formula	symmetry	case	method	remark	ballistic electrical conductance per unit transverse length [G₀/nm]	area-specific ballistic conductance G_bal/A [×10¹⁵ S/m²]	ballistic conductance per area normalized to the bulk value	conductivity relative to bulk at the same constant relaxation time
rhodium metal	Fm-3m, no. 225	free-standing (111) slab, 1.32 nm thick,, d = 6 ML, current parallel to [10-1], T = 300 K	PBEsol + non-self-consistent spin-orbit coupling on rescaled r²SCAN geometries	not checked against measurements; functionals differ widely on its moments	31.8	1.88	0.823	0.635
gold	Fm-3m, no. 225	free-standing (111) slab, 1.43 nm thick,, d = 6 ML, current parallel to [10-1], T = 300 K	PBEsol + non-self-consistent spin-orbit coupling on rescaled r²SCAN geometries	not checked against measurements	17.2	0.941	1.03	0.974